underdense amorphous InGaZnO4 of density 5.24 g/cm³, O atom (neighbours Zn at 1.89 Å (which has 4 O), In at 2.02 Å (5 O), In at 2.09 Å (5 O)), defect-free, quenched sample 3, 1 eV broadening, energy scale calibrated to ZnO's measured peak; r²SCAN with a full core hole (remark: not checked against measurements; a learned potential made the glass); O K-edge absorption cross section at the 1st of 4 peaks: 0.83 Mb; absolute height of the 2nd of 4 peaks in the oxygen K-edge absorption spectrum: 0.93 Mb; O K-edge absorption cross section at the 3rd of 4 peaks: 0.47 Mb; peak absorption cross section σ_peak at the oxygen K edge (4th peak out of 4): 0.43 Mb